Calculated properties

YAu3Ga2 (Pnma), (1 1 1) facet by r²SCAN => surface energy 0.95 J/m2
Ti4Tc3Pt (Pmmm), (011) surface by r²SCAN => surface energy 2.90 J/m2
CaSeO4 (I41/a), (112) surface by r²SCAN+rVV10 => surface energy 0.78 J/m2
η-Hf3N2, (01-15) facet by r²SCAN => surface energy 1.81 J/m2
BaPt3Si (P4mm), (1 1 1) facet by r²SCAN => surface energy 0.93 J/m2
Mg2Ir6B (Fm-3m), (1 1 1) facet by r²SCAN => surface energy 2.12 J/m2
TbRh2Ge2 (I4/mmm), (103) surface by r²SCAN => surface energy 1.33 J/m2
Li4MgGe (P6/mmm), (11-24) facet by r²SCAN => surface energy 0.72 J/m2
Cd2Si2Sb3P (C2), (110) surface by r²SCAN (remark: may be polar) => surface energy 0.60 J/m2
TbRhO3 (Pnma), (011) surface by r²SCAN+U (remark: may be polar) => surface energy 2.06 J/m2
pseudowollastonite-type strontium metasilicate, (1 0 0) facet by r²SCAN => surface energy 0.88 J/m2
bixbyite vanadium sesquioxide, (3 2 1) facet by r²SCAN => surface energy 1.47 J/m2
LiPrSb (P4/nmm), (0 0 1) facet by r²SCAN => surface energy 0.74 J/m2
MnFe5 (P4/mmm), (1 0 1) facet by r²SCAN => surface energy 2.30 J/m2
β-KSiH3 (Pnma), (210) surface by r²SCAN => surface energy 0.14 J/m2
Tl3PmS3 (P21/m), (2 0 1) facet by r²SCAN+rVV10 => surface energy 0.24 J/m2
Heusler Co2NbAl (Fm-3m), (110) surface by r²SCAN => surface energy 2.64 J/m2
RbTlGeS3 (C2/m), (1 1 -1) facet by r²SCAN+rVV10 => surface energy 0.23 J/m2
CaNi3Zn2 (Cmmm), (1 3 1) facet, spin-restricted by r²SCAN => surface energy 1.50 J/m2
ZrNi4As2 (P42/mnm), (2 0 1) facet by r²SCAN => surface energy 1.63 J/m2
orthorhombic I (Cmce), (100) surface by r²SCAN+rVV10 => surface energy 0.13 J/m2
ThSi (Pnma), (010) surface by r²SCAN => surface energy 1.17 J/m2
Mg2MnF6 (P42/mnm), (1 0 3) facet by r²SCAN+U => surface energy 0.78 J/m2
Sc3OsC4 (Immm), (112) surface by r²SCAN => surface energy 1.70 J/m2
Nd2Fe15Al2 (R-3m), (0001) surface by r²SCAN => surface energy 1.86 J/m2
FeCo2 (P4/mmm), (102) surface by r²SCAN => surface energy 2.72 J/m2
Co2GeP (P21/c), (1 0 1) facet, spin-restricted by r²SCAN => surface energy 1.84 J/m2
LiZnN (F-43m), (331) surface by r²SCAN (remark: may be polar) => surface energy 1.17 J/m2
BaMgSi (P4/nmm), (001) surface by r²SCAN => surface energy 0.29 J/m2
SbTeBr (P3m1), (01-13) surface by r²SCAN+rVV10 (remark: may be polar) => surface energy 0.36 J/m2
HfFeAl (Cmcm), (112) surface by r²SCAN => surface energy 2.26 J/m2
CdSbAs (C2), (010) surface by r²SCAN+rVV10 => surface energy 0.55 J/m2